With HSE06 ΔSCF on r2SCAN+rVV10 geometries, we obtain for a surface As atom (bonded to 2 Ga and As; 1.0 Å above the adsorbate-free surface's top heavy atom) beside reacted SF6 (split into F3S (with no bond to the surface) and 3 × F (on Ga)) on bare GaAs(110) (coverage 0.74 per nm²) (remark: its lab check passed, but had no case like this; other products may be lower) a core-level As 3d5/2 binding-energy shift (relative to the substrate's own line) of 0.33 eV.